DFT results

Compound  Symmetry  Method  Remark  Lowest optical phonon frequency at Γ (imaginary shown as negative) [cm^-1]
LaYAuZn  F-43m  GGA-PBEsol  -  60.12
Zr4Ta4CuAu3  I4mm, tetragonal  EAM (force field)  doubtful: it relaxed to a cell whose proportions differ from the given one's by over 8%  46.38